Simulation summary

We ran r2SCAN on tetragonal Al2SiSe [I-42d] and found that its incompressibility is 65 GPa.